* amorphous-phase InGaZnO$_4$, Ga atom (bonded to 5 O; to 4 O without the defect; 2.40 Å from the defect) at interstitial H (charge +1; as a hydroxyl; nearest metals Ga at 2.4 Å, Ga at 2.7 Å, Zn at 2.7 Å, Ga at 2.8 Å and Ga at 3.2 Å): LAK on r²SCAN geometries (remark: such values missed their lab check; a learned potential made the glass; includes a lasting rearrangement of the glass) quadrupole coupling C_Q of ⁷¹Ga -9.1 MHz
* amorphous phase of In-Ga-Zn-O with 1:3:2 cation stoichiometry, Ga atom (bonded to 4 O at 1.82 to 1.92 Å), defect-free, quenched sample 7: HSE06 on r²SCAN geometries (remark: such values missed their lab check; a learned potential made the glass) quadrupole coupling C_Q of ⁷¹Ga 21.4 MHz
* amorphous-phase Ga$_2$O$_3$, Ga atom (bonded to 4 O; 3.26 Å from the defect) at an O vacancy holding two H (charge +2; as one H on metal and a hydroxyl; the missing O was bonded to 3 Ga; nearest metals Ga at 1.8 Å, Ga at 1.8 Å, Ga at 2.6 Å, Ga at 3.1 Å and Ga at 3.5 Å): r²SCAN (remark: such values missed their lab check; a learned potential made the glass) quadrupole coupling C_Q of ⁷¹Ga 22.3 MHz, field-gradient asymmetry η 0.73